Simulation summary

According to GGA-PBEsol, rock-salt yttrium arsenide (uniaxial [001] strain of -1.5%) has a density of states within about 0.2 eV of the Fermi energy of 0.117 states/eV per atom, a ΔE vs. the undeformed cell of 3.621 meV/atom and a longitudinal stress in uniaxial tension (+) or compression (−) of -3.218 GPa. At the WC level, orthorhombic Ag3In3Sb2 (silver indium antimonide) [Pmm2, No. 25] (at 4 GPa) shows a density of states within about 0.2 eV of the Fermi energy of 0.395 states/eV per atom. At the GGA-PBEsol level, HfTiSi [F-43m] shows a density of states within about 0.2 eV of the Fermi energy of 2.356 states/eV per atom and an average vF of 1.680 10⁵ m/s. At the GGA-PBEsol level, trigonal SiSn [P-3m1, No. 164] shows a density of states within about 0.2 eV of the Fermi energy of 0.311 states/eV per atom. According to LDA, monoclinic intermetallic FeCo2Pt [P2/m, No. 10] (strained +3.38% in shear between [010] and [100]) has a density of states within about 0.2 eV of the Fermi energy of 0.998 states/eV per atom, an average vF of 2.884 10⁵ m/s, a spin polarization near the Fermi level of -44.29 %, a largest atomic spin magnetic moment of 2.554 μB, a ΔE vs. the undeformed cell of 5.636 meV/atom and a τ_shear of 4.551 GPa. At the revPBE+SOC level, hexagonal HfMoN2 (hafnium molybdenum nitride) [P-6m2, No. 187] shows a density of states within about 0.2 eV of the Fermi energy of 0.278 states/eV per atom and an average vF of 2.283 10⁵ m/s. At the GGA-PBE level, orthorhombic PdNiGe2 (palladium nickel germanide) [Pmn21, No. 31] (uniaxial [100] strain of +1%) shows a density of states within about 0.2 eV of the Fermi energy of 0.262 states/eV per atom, a ΔE vs. the undeformed cell of 0.198 meV/atom and a longitudinal stress in uniaxial tension (+) or compression (−) of 0.533 GPa. At the r2SCAN+rVV10 level, rhombohedral Zr2Ti2VN5 (zirconium titanium vanadium nitride) [R-3m, No. 166] (under biaxial strain of -1.6% in the (0001) plane) shows a density of states within about 0.2 eV of the Fermi energy of 0.416 states/eV per atom. According to LDA (VWN), Mo2Re [Fmmm] (+1% biaxial strain in the (001) plane) has a density of states within about 0.2 eV of the Fermi energy of 0.893 states/eV per atom and an average vF of 6.482 10⁵ m/s. At the GGA-PBE level, CdMgPt4 [P-6] shows a density of states within about 0.2 eV of the Fermi energy of 0.461 states/eV per atom. At the r²SCAN level, AgLiSe [P4/mmm] shows a density of states within about 0.2 eV of the Fermi energy of 0.123 states/eV per atom. At the LDA level, W2TaN3 [P-6m2] shows a density of states within about 0.2 eV of the Fermi energy of 0.433 states/eV per atom. At the GGA-PBEsol level, Fe3Co2Ni [P4/mmm] (-3.6% biaxial strain in the (001) plane, other dimensions held) shows a density of states within about 0.2 eV of the Fermi energy of 1.036 states/eV per atom, a spin polarization near the Fermi level of -75.45 %, a largest atomic spin magnetic moment of 2.616 μB, a ΔE vs. the undeformed cell of 46.10 meV/atom and a half-trace of the in-plane stress tensor (compression negative) of -19.22 GPa. According to LDA, Heusler MnPd2Ge [Fm-3m] has a density of states within about 0.2 eV of the Fermi energy of 0.531 states/eV per atom, an average vF of 5.256 10⁵ m/s, a spin polarization near the Fermi level of -12.43 % and a largest atomic spin magnetic moment of 3.672 μB. At the r²SCAN level, CaF2-type cobalt disilicide shows a density of states within about 0.2 eV of the Fermi energy of 0.322 states/eV per atom and an average vF of 7.852 10⁵ m/s. At the GGA-PBE level, cubic intermetallic YHg [Pm-3m, No. 221] shows a density of states within about 0.2 eV of the Fermi energy of 1.039 states/eV per atom, an average vF of 3.635 10⁵ m/s, a Drude ħω_p (rms average over x, y and z) of 4.411 eV and a direction-averaged ρλ of 12.72 10⁻¹⁶ Ω m². At the TPSS level, trigonal Zr2TaC2N [P3m1, No. 156] shows a density of states within about 0.2 eV of the Fermi energy of 0.298 states/eV per atom. As measured, Pt3Mn (Pm-3m) has an ordered moment of 3.6 μB (Cu3Au type, for Mn, 77 K, atomically ordered). At the optB88-vdW level, L12 Pt3Mn [Pm-3m, No. 221] shows a density of states within about 0.2 eV of the Fermi energy of 0.822 states/eV per atom, an average vF of 4.056 10⁵ m/s, a spin polarization near the Fermi level of 19.24 % and a largest atomic spin magnetic moment of 3.900 μB. According to LDA, monoclinic intermetallic IrCo2 [C2/m, No. 12] has a density of states within about 0.2 eV of the Fermi energy of 1.523 states/eV per atom, a spin polarization near the Fermi level of -15.47 % and a largest atomic spin magnetic moment of 1.506 μB. According to WC, orthorhombic PdCo2Si6 (palladium cobalt silicide) [Immm, No. 71] has a density of states within about 0.2 eV of the Fermi energy of 0.294 states/eV per atom. At the GGA-PBEsol level, monoclinic CrMoC2Se2 [P2/m, No. 10] shows a density of states within about 0.2 eV of the Fermi energy of 0.487 states/eV per atom. According to LDA, monoclinic CrTi2HfN4 (chromium titanium hafnium nitride) [P2/m, No. 10] (+1.6% (001) biaxial strain, out-of-plane dimension fixed) has a density of states within about 0.2 eV of the Fermi energy of 0.456 states/eV per atom, a spin polarization near the Fermi level of -11.95 %, a largest atomic spin magnetic moment of 1.406 μB, a ΔE vs. the undeformed cell of 10.29 meV/atom and a half-trace of the in-plane stress tensor (compression negative) of 10.80 GPa. At the GGA-PBE level, monoclinic Ni3PdGe2Si2 [Pm, No. 6] shows a density of states within about 0.2 eV of the Fermi energy of 0.313 states/eV per atom. According to LDA, rhombohedral bismuth cobaltite (BiCoO3) [R3c, No. 161] (under biaxial strain of -2% in the (0001) plane) (remark: doubtful: the average over energy may be far from the value at the Fermi level itself, and can even change the other way) has a density of states within about 0.2 eV of the Fermi energy of 0.363 states/eV per atom.